First-principles data

| crystal | space group | system | theory | result | measured |
|---|---|---|---|---|---|
| F6 Ge1 In2 | C2/m, monoclinic | - | GGA-PBEsol | mass density 4.589 g/cm³; mean NN distance 1.971 Å; a-axis lattice constant 6.502 Å; length of lattice vector b 7.397 Å; lattice parameter c 6.643 Å; lattice parameter β (conventional cell) 109.4 deg | - |
| K4CuBr5 | R3m | - | r²SCAN | formation enthalpy -1.55 eV/atom | - |
| Al4 Co1 Ir5 | P4/mmm, tetragonal | pressure: 20 GPa | GGA-PBEsol | density of states N(E) averaged over approximately EF ± 0.2 eV 0.489 states/eV per atom; near-EF spin polarization -57.56 %; highest spin moment of any atom 1.871 μB | - |
| FeS2I | C2/m | +1.5% biaxial strain in the (001) plane | GGA-PBEsol | magnetic moment 0.00 Bohr magnetons per atom | - |
| In3 Mn1 S8 Zn2 | R-3m, rhombohedral | - | SevenNet-l3i5 (machine-learned potential) | elastic stiffness constant C44 18.27 GPa; isotropic Poisson ratio (VRH) 0.351; longitudinal sound velocity vl (polycrystalline) 4.704 km s⁻¹; shear sound speed (polycrystalline) 2.252 km s⁻¹; Debye temperature ΘD from the average sound velocity 271.9 K | - |
| Ni2 Se3 | R-3m, rhombohedral | lattice fixed to that of Pd2Se3 | r²SCAN+rVV10 | mean NN distance 2.436 Å; mean Ni-site bond distance (CN = 6) 2.507 Å | - |
| Al1 As1 Ga1 P1 | Pmm2, orthorhombic | -2% (001) biaxial strain | HSE06 | calculated VBM–CBM gap 1.70 eV | - |
| Al1 Fe4 Si3 | P4/mmm, tetragonal | -0.8% (100) biaxial strain | MACE-MPA-0 (machine-learned potential) | total energy per atom referenced to zero strain 2.296 meV per atom; average of the two in-plane principal stresses (tension taken as positive) -4.530 GPa | - |
| CsRbLa2O4 | P-6m2 | -2% uniaxial strain along [1-100] | LDA | calculated minimum direct band gap 2.984 eV | - |
| CdI2-type SiS2 | P-3m1 | - | HSE06+D3(BJ) | calculated minimum direct band gap 2.881 eV | - |
| Li2 Mg1 Na2 Te4 Zn1 | Cm, monoclinic | uniaxial strain ε = +1.2% along [010] | r²SCAN+rVV10 | V/N 26.8 Å³/atom | - |
| LiMgLa2Co2Si4 | C222 | - | PET-OMat-S (machine-learned potential) | lowest zone-center optical phonon frequency (negative if imaginary) 71.33 cm-1 | - |
| C18H10Cl2N2O4 | P21/c, monoclinic | pressure: 6 GPa | PET-OMAD-S+D3(BJ) (machine-learned potential) | lowest zone-center optical phonon frequency (negative if imaginary) 53.63 cm-1 | - |
| S2 Se2 Te2 Zr3 | P3m1, trigonal | P3m1 configuration, 33% heteroatomic pairs | r²SCAN+D3(BJ) | V/N 26.3 Å³/atom | - |
| Ba1 Mn1 O4 Pb1 | I4mm, tetragonal | - | r²SCAN | highest spin moment of any atom 2.731 μB | - |
| HfTiO4 | P-421m | +1% biaxial strain in the (001) plane | GGA-PBEsol | a-axis lattice constant 4.751 Å; lattice parameter c 6.113 Å; mass density 6.990 g/cm³; mean NN distance 1.970 Å; shortest Ti–X distance (X in the first shell) 1.936 Å; longest Ti–neighbour distance in the first coordination sphere 2.030 Å | unstrained HfTiO4 (Pbcn): density 7.21 g/cm³ |